DFT results

| crystal | case | theory | remark | work function [eV] |
|---|---|---|---|---|
| VZrSe4 (vanadium zirconium selenide) | freestanding sheet, +3.6% biaxial strain in its plane | DFT (PBE) | - | 5.6 |
| GeSe2 | freestanding sheet, +0.8% biaxial strain in its plane | DFT (PBEsol) | - | 5.8 |
| FeS (iron sulfide) | freestanding sheet | WC | - | 4.9 |
| Bi2GeSe2Te2 | freestanding sheet, +2% uniaxial strain in its plane, at right angles to a shortest lattice vector | PW91 | doubtful | 4.6 |
| WVS4 | sheet, +2.4% biaxial strain in its plane | DFT (PBE) | - | 6.0 |
| Nb2Se3Te | sheet | DFT (LDA) | doubtful | 5.7 |
| Mo2ReS3Se3 | freestanding sheet, -1.5% biaxial strain in its plane | r2SCAN+rVV10 | doubtful | 4.1 |
| MoReS4 (molybdenum rhenium sulfide) | freestanding sheet | DFT (PBEsol) | - | 4.5 |
| Re3S4Se2 | freestanding sheet, on the lattice of W3S4Se2 | DFT (PBE) | doubtful | 4.1 |
| HfVSe4 (hafnium vanadium selenide) | freestanding sheet, +0.5% uniaxial strain along a shortest lattice vector | DFT (PBE) | - | 5.5 |
| SnZrS2Te2 | sheet, +1.5% biaxial strain in its plane | WC | doubtful | 5.1 |
| HfSnSe2Te2 | sheet, +1.5% biaxial strain in its plane | DFT (PBE) | doubtful | 5.5 |
| MoSeTaTe3 | freestanding sheet, +2% uniaxial strain in its plane, at right angles to a shortest lattice vector, other dimensions held | rev-vdW-DF2 | doubtful | 5.0 |
| CrSbS3 | sheet, -1.2% biaxial strain in its plane | DFT (LDA) | doubtful | 5.3 |
| VS2 (vanadium sulfide) | freestanding sheet | DFT (LDA) | doubtful | 6.2 |
| WTiTe4 | sheet | DFT (PBE) | - | 5.0 |
| Ga2SeTe2 | freestanding sheet | DFT (PBE) | - | 5.1 |
| ordered VCl1.5Br1.5 | freestanding sheet, on the lattice of Ti2Cl3Br3 | DFT (PBE) | doubtful | 5.7 |
| SnGeSe4 | sheet, on the lattice of SnGeS4 | DFT (PBE) | - | 5.1 |
| HfTiMoS6 (hafnium titanium molybdenum sulfide) | freestanding sheet, on the lattice of HfSnMoS6 | DFT (r2SCAN) | - | 6.2 |
| GeGaSbTe4 | sheet | DFT (PBEsol) | doubtful | 5.1 |
| ordered MnPS1.5Te1.5 | freestanding sheet | DFT (PBE) | doubtful | 4.8 |
| TiTaS2Te2 | sheet, -1% biaxial strain in its plane | DFT (PBE) | - | 4.5 |
| CrNbTe4 | sheet, +2% biaxial strain in its plane | DFT (PBE) | - | 4.8 |